Simulation summary

Compound	Space group	Case	experiment	Theory	Remark	Result
MgTeO₄	P2/c, No. 13	-	-	phonons at Γ and the response to a field (r²SCAN+rVV10)	-	static dielectric constant used in AMSET 9.6; effective energy of the polar optical phonons 73 meV
double perovskite Ba₂YReO₆	-	-	-	DFT (r2SCAN)	-	crystal density 7.28 g/cm³; energy relative to competing phases -24 meV atom⁻¹; cohesive energy of the solid 6.20 eV per atom; density of states at the Fermi level 0.40 per eV per atom
Sc2ZrN3	Immm	(010) surface	-	DFT (r2SCAN)	-	E_surf 1.5 J/m^2
Ni₄AlSi₃	R3, No. 146	-	-	r²SCAN, harmonic	-	highest lattice vibrational frequency from the r2SCAN meta-GGA 415 1/cm; min. cell-doubling phonon freq. (r2SCAN, imaginary as negative) 105 1/cm; upper edge divided by lower edge of the lowest-frequency gap in the r2SCAN phonon spectrum (set to 1 without a gap) 1.07; harmonic ρc_v(298 K) from r2SCAN 3.227 MJ/(m³·K)
Cd2P2O7	P-1	-	density = 4.965 g/cm³ (288 K)	r²SCAN+rVV10	-	crystal density 5.06 g/cm³; energy relative to competing phases -38 meV atom⁻¹; cohesive energy of the solid 4.87 eV per atom
CaV₂O₆	C2/m, No. 12	-	formation enthalpy = -2329.3 kJ/mol, or -2.6824 eV/atom (single crystal, 298 K)	hybrid DFT (HSE06)	-	enthalpy of formation -2.7 eV per atom
Sc₃ZnGa₃	Cmcm, No. 63	-	-	DFT (r2SCAN)	-	minimum over directions of the r2SCAN phonon-limited resistivity ρ at room temperature 45.21 μΩ-cm; ratio of the largest to the smallest principal resistivity calculated with r2SCAN 2.46; phonon contribution to the electrical resistivity at 77 K (Ziman formula) 12.30 μΩ-cm; temperature coefficient of the phonon-limited resistivity at room temperature in r2SCAN 0.358 % per K; electron transport lifetime τtr at room temperature (Drude model, r2SCAN) 8.2 fs; r2SCAN plasma frequency 2.88 eV
NaBa₃PdO₆	R3̄c, No. 167	-	-	DFT (r2SCAN)	-	magnetization M 0.1 μ_B/atom
Ga₂MoO₆	P4₂/mnm, No. 136	-	-	Boltzmann equation in r²SCAN	-	average relative linewidth ⟨Γ/ω⟩ at 600 K from the r2SCAN phonon Boltzmann equation 13.30 %
Ba₄GaO	P2₁/m, No. 11	(101)-oriented surface	-	DFT (r2SCAN)	perhaps lowered by a distortion	E_surf 0.3 J/m^2
La₃InTe₂	Immm, No. 71	-	-	hybrid DFT (HSE06)	-	calculated band gap 0.0 eV
NiMnTiO4	P4322	-	-	r²SCAN+U	-	bulk modulus 170 GPa
NdBi₃S₆	P2₁/m, No. 11	(101̄)-oriented surface	-	r²SCAN+rVV10	-	E_surf 0.4 J/m^2
Zr32C31	Pm-3m	-	-	DFT (r2SCAN)	-	mean interband contribution to Im ε between 800 and 2500 nm 26.4; mean absorption cross section per unit volume of a small sphere in water at wavelengths from 700 to 1350 nm 6.2 μm² per μm³; mean absorption cross section per unit volume of a small sphere in water at wavelengths from 400 to 700 nm 15.5 μm² per μm³
HfOS	P2₁3, No. 198	-	-	r²SCAN+rVV10	-	G 66 GPa; Young's modulus 173 GPa
Mg2CdZn2Te5	C2	-	-	DD-RSH-CAM with spin-orbit coupling	-	calculated smallest vertical gap relative to the band gap Eg, both from DD-RSH-CAM 0.00 eV
Rb₂NiF₆	Fm3̄m, No. 225	-	-	DFT (r2SCAN)	-	G 10 GPa; Young's modulus 27 GPa
La₂FeAlO₆	R3̄, No. 148	-	-	r²SCAN+U	-	maximum magnetic moment on an individual atom 4.00 Bohr magnetons; μ_0M_s 0.00 T; min(E_non-FM) − EFM -12 meV per magnetic atom
LaMoO₃	Pnma, No. 62	temperature: 300	-	Boltzmann equation in r²SCAN+U	without scattering by spins	isotropically averaged lattice contribution to the thermal conductivity at room temperature (DFT+U, r2SCAN functional) 5.24 W m-1 K-1; κ_lat along the lowest-conductivity axis (T = 300 K, BTE, r²SCAN+U) 5.04 W m-1 K-1; lattice thermal conductivity anisotropy κ_max/κ_min at room temperature (r2SCAN+U, BTE) 1.07
PrMn₂Si₂	I4/mmm, No. 139	-	-	r²SCAN+DMFT at 600 K with a fixed double counting, paramagnetic, with an assumed rate for phonons	-	ρ (paramagnetic, DMFT, T = 600 K) 260 μΩ-cm; paramagnetic DMFT Seebeck coefficient at 600 K -1 μV/K
YGa₃	P6₃/mmc, No. 194	(101̄0)-oriented surface	-	DFT (r2SCAN)	-	E_surf 1.0 J/m^2
HfPd₆Sn	P4/mmm, No. 123	-	-	DFT (r2SCAN)	-	magnetization M 0.0 μ_B/atom
CrB-type NbB	Cmcm, No. 63	-	-	linear response in r²SCAN	-	EPC constant λ (r2SCAN, SOC-corrected where applicable) 0.25
Li2SrZn2Ge2	R-3m	-	-	DFT (r2SCAN)	-	highest Γ-point phonon frequency without LO–TO splitting 350 1/cm; lowest optical phonon frequency 69 1/cm; frequency of Sr vibrating in phase with its periodic images 99.4 1/cm
ScNb2O6	P21/c	(010) surface	-	DFT (r2SCAN)	-	E_surf 1.0 J/m^2
Ca2NdTaO6	P21	(11-3) surface	-	DFT (r2SCAN)	-	E_surf 1.3 J/m^2
PdTeIBr	P1̄, No. 2	-	-	rev-vdW-DF2	-	magnetization M 0.0 μ_B/atom
ω-RuCu₂Al₇	-	(001)-oriented surface	-	DFT (r2SCAN)	-	E_surf 1.6 J/m^2
PdCu₄	P4₂/m, No. 84	-	-	DFT (r2SCAN)	-	magnetization M 0.0 μ_B/atom
β-tungsten oxide (W₁₀O₂₉)	-	-	-	r²SCAN+U	the magnetic order is undecided	maximum magnetic moment on an individual atom 0.08 Bohr magnetons; μ_0M_s 0.01 T; magnitude of the spin polarisation of the Fermi-level density of states 7 %
Sb₂SiTe₄	R3̄m, No. 166	-	-	vdW-DF-cx	-	average volume per atom 30 Å³/atom
Sc₃Sn₇	Cmmm, No. 65	-	-	DFT (r2SCAN)	-	average volume per atom 24 Å³/atom